First-principles data

| Crystal | Symmetry | System | Method | Remark | Result |
|---|---|---|---|---|---|
| Cu2HgPbSe2Te2 | C2 | - | DFT-PBEsol | - | density of states within about 0.2 eV of the Fermi level 0.286 states/eV per atom |
| CoMn<sub>3</sub> | P4/nmm | - | DFT-HSE06 | doubtful: the cell isn't fully relaxed | density of states within about 0.2 eV of the Fermi level 0.337 states/eV per atom; spin polarisation near the Fermi level -20.45 %; largest spin moment on one atom 4.434 μB |
| BaGa<sub>2</sub>O<sub>6</sub>Sn | P4/mmm | - | MS-PBEl | - | density of states within about 0.2 eV of the Fermi level 0.360 states/eV per atom |
| Co<sub>2</sub>NiSi<sub>5</sub>Ti | P3m1 | uniaxial [11-20] strain of +0.8% | DFT-r2SCAN | - | density of states within about 0.2 eV of the Fermi level 0.375 states/eV per atom; energy relative to the unstrained cell 0.577 meV/atom; uniaxial stress, positive in tension 1.707 GPa |
| Fe<sub>7</sub>Ga | I4/mmm | - | rMS-RPBEl | - | density of states within about 0.2 eV of the Fermi level 0.524 states/eV per atom; spin polarisation near the Fermi level -3.50 %; largest spin moment on one atom 2.423 μB |
| HfV3Mg2C2 | P3m1 | - | DFT-PBEsol | doubtful: the average over energy may be far from the value at the Fermi level itself, and can even change the other way | density of states within about 0.2 eV of the Fermi level 0.749 states/eV per atom |
| cuprous oxide (Cu<sub>2</sub>O) | Fm-3m | - | DFT-PBEsol | - | density of states within about 0.2 eV of the Fermi level 1.407 states/eV per atom; mean Fermi velocity 1.111 10⁵ m/s |
| BaP<sub>2</sub>Ti | R-3m | - | SCAN+rVV10 | - | density of states within about 0.2 eV of the Fermi level 0.220 states/eV per atom; mean Fermi velocity 4.986 10⁵ m/s |